Calculated properties

Compound & Space group & System & Method & Result \\
\hline
CdZn4Se4S & Imm2 & (010) surface, ending in Se over Zn and CdS, from the bulk band edges & r2SCAN meta-GGA & electron affinity (EA) 4.28 eV \\
Sr$_2$BN$_2$Cl(101) slab & Pnma, no. 62 & terminated by Sr over N, Cl and B, from the bulk band edges & HSE06 hybrid DFT & electron affinity (EA) -0.25 eV \\
CoNiAs4 & P2/m & (001) surface, ending in As over Co and, on the other side, ending in As over Ni & r2SCAN meta-GGA & mean surface energy γ 1.30 J m-2; mean tensile surface stress averaged over in-plane directions 0.8 N/m \\
La$_2$PtO$_2$(101) slab & I4/mmm, no. 139 & terminated by La over O, from the bulk band edges & r2SCAN meta-GGA & ionisation energy 2.73 eV \\